First-principles data

Calculations on C_O near the a-SiO<sub>2</sub>/a-InGaZnO<sub>4</sub> interface (6.4 Å into the amorphous InGaZnO4 from interface 2) with HISS (remark: one site in one model; a metastable level in HSE06; includes a wider rearrangement of the stack; an unsure charge correction; the same calculation in HSE06 missed its lab check) yield an E(+3/+2) − E<sub>V</sub>, with E<sub>V</sub> of amorphous InGaZnO<sub>4</sub> of 2.33 eV.